1. diamond-cubic germanium in Fd3̄m, complex formed by substitutional Al and substitutional N, at the measured lattice, charge -1, spin 1/2, about Cs symmetry, nucleus: Ge with 4 Ge at 2.45 Å, 6.2 Å from the atom with the most spin, mean of 2 alike: r2SCAN on HSE06 geometries (remark: this charge is never the stable one; the isotropic part lacks core polarization) isotropic hyperfine coupling A_iso of the ⁷³Ge nucleus -10.2 MHz, ⁷³Ge axial hyperfine parameter b (defined by A∥ = a + 2b) -1.12 MHz
2. alpha-quartz germanium(IV) oxide in P3₁21, complex formed by a Hf-for-Ge substitution and a N-for-O substitution, charge +1, spin 1, about C1 symmetry, nucleus: Ge with 3 O at 1.73 Å and 1 N at 1.90 Å, 1.9 Å from the atom with the most spin: r2SCAN on HSE06 geometries (remark: the isotropic part lacks core polarization) isotropic hyperfine coupling A_iso of the ⁷³Ge nucleus 17.5 MHz, ⁷³Ge axial hyperfine parameter b (defined by A∥ = a + 2b) 0.69 MHz